First-principles data

PET-MAD-S 1.6 (machine-learned potential) predicts that monoclinic YScAl4N6 (space group Cm, no. 8) (-1.5% biaxial strain parallel to (001)) has a strain energy Es of 4.750 meV per atom and an average in-plane stress (tensile positive) of -5.405 GPa. DFT-LDA predicts that rhombohedral Y2ScAlN4 (space group R-3m, no. 166) (+1.5% biaxial (10-10) strain at constant perpendicular cell length) has a strain energy Es of 7.733 meV per atom and an average in-plane stress (tensile positive) of 6.815 GPa. WC predicts that cubic Y3TlZnP4 (space group P-43m, no. 215) (+0.8% biaxial strain parallel to (001)) has a strain energy Es of 0.728 meV per atom and an average in-plane stress (tensile positive) of 0.494 GPa. PET-OMAD-S (machine-learned potential) predicts that rhombohedral CdHgZn2Te4 (space group R3m, no. 160) (+2.25% biaxial strain parallel to (0001)) has a strain energy Es of 7.391 meV per atom and an average in-plane stress (tensile positive) of 1.657 GPa. EAM (force field) gives Cu6Al5 (space group C2/c) (+3% biaxial strain in the (001) plane) a strain energy Es of 10.90 meV per atom and an average in-plane stress (tensile positive) of 4.197 GPa. r2SCAN meta-GGA predicts that a sheet of HfSnSSe3 (+1.5% biaxial strain in its plane) has a strain energy Es of 4.320 meV per atom and a mean in-plane 2D stress (positive = tensile) of 1.159 N/m. PET-OMat-S (machine-learned potential) predicts that cubic MnFeCoSn (space group F-43m, no. 216) (uniaxial [110] strain of -2.25%) has a strain energy Es of 4.028 meV per atom and a uniaxial stress σ (positive in tension) of -4.276 GPa. SevenNet-l3i5 (machine-learned potential) predicts that ThCr2Si2-type LaCo2P2 (+3% biaxial (110) strain at constant perpendicular cell length) has a strain energy Es of 22.09 meV per atom and an average in-plane stress (tensile positive) of 6.872 GPa. PBE+D3(BJ) predicts that MoSeS (space group C2/m) (+1% biaxial strain in the (100) plane) has a strain energy Es of 2.617 meV per atom and an average in-plane stress (tensile positive) of 2.395 GPa. rev-vdW-DF2 predicts that monoclinic PtPdSe4 (space group P21/c, no. 14) (uniaxial [001] strain of +1%) has a strain energy Es of 1.025 meV per atom and a uniaxial stress σ (positive in tension) of 1.539 GPa. SevenNet-0 (machine-learned potential) predicts that rhombohedral ZnSiO3 (space group R32, no. 155) (uniaxial [0001] strain of +1.2%) has a strain energy Es of 1.321 meV per atom and a uniaxial stress σ (positive in tension) of 3.880 GPa. PET-OMat-S (machine-learned potential) gives orthorhombic La2Co3 (space group Cmce, no. 64) (-1% biaxial strain parallel to (001)) a strain energy Es of 0.716 meV per atom and an average in-plane stress (tensile positive) of -0.617 GPa. PET-OMat-S (machine-learned potential) predicts that MgIn (space group P4/mmm) (+2% biaxial strain in the (110) plane, other dimensions held) (remark: doubtful: it relaxed to a cell whose proportions differ from the given one's by over 8%) has a strain energy Es of 5.004 meV per atom and an average in-plane stress (tensile positive) of 1.630 GPa. DFT (PBE) predicts that trigonal Al2AsP (space group P3m1, no. 156) (-1.5% biaxial strain parallel to (10-10)) has a strain energy Es of 4.960 meV per atom and an average in-plane stress (tensile positive) of -2.379 GPa. DFT (PBEsol) gives cubic SrCa3F8 (space group Pm-3m, no. 221) (+3% strain along the [111] axis, no transverse cell relaxation) a strain energy Es of 3.662 meV per atom and a uniaxial stress σ (positive in tension) of 3.336 GPa. DFT (PBE) gives trigonal In8N5P3 (space group P3m1, no. 156) (+1.5% biaxial strain parallel to (0001)) a strain energy Es of 3.682 meV per atom and an average in-plane stress (tensile positive) of 2.140 GPa. DFT (PBE) gives Zn3P2O8 (space group C2/c) (+2.4% uniaxial strain along [010]) a strain energy Es of 1.451 meV per atom and a uniaxial stress σ (positive in tension) of 1.534 GPa. PET-OMat-S (machine-learned potential) gives monoclinic Ta3Ge4Si2 (space group C2, no. 5) (+0.75% shear deformation between [010] and [001]) a strain energy Es of 0.244 meV per atom and a stress in shear of 0.702 GPa. r²SCAN+SOC gives tetragonal ThTc2Si2 (space group I4/mmm, no. 139) (+0.8% biaxial strain parallel to (001)) (remark: doubtful) a strain energy Es of 0.516 meV per atom. DFT-LDA gives a sheet of ZrSnS4 (+1% biaxial strain in its plane) a strain energy Es of 1.558 meV per atom and a mean in-plane 2D stress (positive = tensile) of 0.827 N/m. PET-OMat-S (machine-learned potential) predicts that orthorhombic Ag7Cd (space group Cmmm, no. 65) (-1% biaxial strain parallel to (010)) has a strain energy Es of 0.904 meV per atom and an average in-plane stress (tensile positive) of -0.807 GPa. vdW-DF-C09 gives cubic perovskite BaTiO3 (uniaxial [110] strain of +0.5%) a strain energy Es of 0.303 meV per atom and a uniaxial stress σ (positive in tension) of 1.516 GPa. GFN1-xTB (tight binding) gives tetragonal HfTi3O8 (space group P-4m2, no. 115) (+2.25% shear deformation between [110] and [001]) (remark: doubtful: the cells may differ in a second way, such as a distortion that only some of them made, so their differences needn't come from the stated change) a strain energy Es of -6.819 meV per atom. MACE-MPA-0 (machine-learned potential) gives rhombohedral TiCrCSi (space group R3m, no. 160) (uniaxial [0001] strain of -1.5%) a strain energy Es of 2.146 meV per atom and a uniaxial stress σ (positive in tension) of -3.795 GPa. PET-OMat-S (machine-learned potential) predicts that ScMn6Sn3Si3 (space group P-6m2) (-1.2% biaxial strain in the (0001) plane) has a strain energy Es of 3.642 meV per atom and an average in-plane stress (tensile positive) of -3.415 GPa. DFT (PBE) predicts that cubic ZnTe (+0.75% biaxial strain parallel to (001)) has a strain energy Es of 0.617 meV per atom and an average in-plane stress (tensile positive) of 0.469 GPa. PET-OMat-S+D3(BJ) (machine-learned potential) gives monoclinic Hg2ZnTe3 (space group C2, no. 5) (uniaxial [100] strain of +0.5%) a strain energy Es of 0.095 meV per atom and a uniaxial stress σ (positive in tension) of 0.224 GPa. GFN1-xTB (tight binding) predicts that rhombohedral Co2Ni3Si10 (space group R-3m, no. 166) (-0.8% biaxial strain parallel to (0001)) has a strain energy Es of 1.052 meV per atom and an average in-plane stress (tensile positive) of -1.375 GPa. DFT (PBEsol) predicts that TaNbO5 (space group P21/m) (+3.6% biaxial strain in the (001) plane) has a strain energy Es of 50.03 meV per atom and an average in-plane stress (tensile positive) of 15.59 GPa. MACE-MPA-0 (machine-learned potential) predicts that orthorhombic HfNb3O8 (space group Pmmm, no. 47) (+1.6% biaxial strain parallel to (001)) has a strain energy Es of 7.800 meV per atom and an average in-plane stress (tensile positive) of 6.114 GPa. GFN1-xTB (tight binding) predicts that α-Si3N4 (space group P31c) (-3% uniaxial strain along [1-100], other dimensions held) (remark: doubtful: it includes the strain energy of another functional's geometry) has a strain energy Es of 46.80 meV per atom. MACE-MPA-0 (machine-learned potential) gives trigonal Cd3Hg3Be5ZnS12 (space group P31m, no. 157) (-1.5% biaxial strain parallel to (0001)) a strain energy Es of 2.780 meV per atom and an average in-plane stress (tensile positive) of -1.478 GPa.